Computed values

MnFeAl(103) (P4/nmm, tetragonal) by DFT-r2SCAN -> E_vac − EF 4.64 eV
ScGaO3 (Pm-3m, cubic) by DFT-r2SCAN -> density 5.17 g/cm^3, decomposition energy ΔEd (compound minus competing phases) 675 meV atom⁻¹, cohesive energy 5.38 eV/atom
Ni2CuSi4 (R-3m, rhombohedral) by DFT-r2SCAN -> bulk modulus B0 152 GPa
Ca2AgSbO6 (P2_1/c, monoclinic) by DFT-HSE06 -> calculated band gap 2.56 eV
Li2NiIn8 (P4/mmm, tetragonal) by DFT-r2SCAN -> density 6.85 g/cm^3, decomposition energy ΔEd (compound minus competing phases) 9 meV atom⁻¹, cohesive energy 2.65 eV/atom, D(EF) 0.33 per eV per atom
Na2Zn2Mo2O9 (P-3c1, trigonal) by DFT-HSE06 -> ΔEf -1.86 eV/atom
LaAl (Cmcm) by DFT-r2SCAN -> magnetic moment 0.00 μB/atom
PrCoGe (P4/nmm, tetragonal), no spin by DFT-r2SCAN -> density 7.56 g/cm^3, D(EF) 0.778 per eV per atom
monoclinic AlNbO4 (C2/m) by r²SCAN+rVV10 -> ΔEf -3.14 eV/atom
HoCo4Ni(11-21) (P-6m2, hexagonal) by DFT-r2SCAN -> surface energy σ 2.05 J m⁻²
MgZrO3 (R-3), (20-25) surface by DFT-r2SCAN -> surface energy σ 1.30 J m⁻²
Gd3Pd4Si4 (Immm, orthorhombic) by r²SCAN+rVV10 -> modulus of elasticity in shear 46 GPa, elastic modulus (E) 123 GPa
YNbN2 (P6_3/mmc, hexagonal) by HISS -> HISS-predicted energy gap 0.55 eV, calculated Eg^dir − Eg (HISS) 0.43 eV
Ca3Pd2Cu (Pnma), (102) surface by DFT-r2SCAN -> E_vac − EF 2.89 eV
Cu3TaSe3S (R3m, rhombohedral) by DFT-r2SCAN -> lowest antisite pair formation energy 3.34 eV
LiCu2F5 (Cmcm) by DFT-r2SCAN -> magnetic moment 0.00 μB/atom